{"formula": "cubic BaF₂(111) on cubic NbN(100)", "xc": "r2SCAN+rVV10", "remark": "an idealized interface; this method failed its lab check", "relaxed-ion inverse interface capacitance [m²/F]": -0.6, "ΔEOT in the static (relaxed-ion) limit [Å]": -0.2}
{"formula": "cubic VRh₃(100) on monoclinic GdTaO₄(001)", "xc": "r2SCAN+rVV10 with HSE06 band edges", "remark": "this method failed a lab check: a barrier's change between two metals on one substrate; 4f levels left out", "Ec − EF at the interface [eV]": 1.78, "EF − Ev at the interface [eV]": 3.82}
{"formula": "Fm-3m YB12(100) on R-3m RbLaO2(10-14)", "xc": "r2SCAN+rVV10", "minimum atom–atom distance between film and substrate [Å]": 1.39, "interface dipole barrier [eV]": 4.01}
{"formula": "BeCu deposited on diamond(001)", "xc": "r²SCAN", "areal energy density of the interface [J/m2]": 3.55}
{"formula": "I-42d MgGeP2(001) on I-42d ZnSnP2(100)", "xc": "HSE06", "remark": "not checked against measurements", "VBM of the film relative to the substrate [eV]": -0.27, "CBM of the film relative to the substrate [eV]": 0.09}
{"formula": "hexagonal Tl(0001) on cubic BaS(100)", "xc": "r2SCAN+rVV10 with HSE06 band edges", "remark": "this method failed a lab check: a barrier's change between two metals on one substrate", "Ec − EF at the interface [eV]": 0.76, "EF − Ev at the interface [eV]": 2.31}
{"formula": "tetragonal CdSnAs₂(100)/cubic CdSe(100) heterojunction, fit 3", "xc": "HSE06", "remark": "not checked against measurements", "VBM of the film relative to the substrate [eV]": 0.66, "CBM of the film relative to the substrate [eV]": -0.54}
{"formula": "La₀.₅Y₀.₅Al₀.₇₅In₀.₂₅O₃/La₀.₅Y₀.₅GaO₃ heterostructure on LSAT(001)", "xc": "a dielectric-dependent hybrid + SOC", "remark": "this method failed a lab check: barrier for electrons", "CBM of the second layer relative to the first layer [eV]": -1.031}